Calculated properties

- gaseous RuH(CO)⁺, triplet, cation of: carbonylhydridoruthenium: B2GP-PLYP-D3(BJ)//ωB97X-D3(BJ) (remark: the singlet is spin-contaminated, so the true gap is probably about twice this) singlet–triplet electronic energy gap (E_S − E_T) 0.31 eV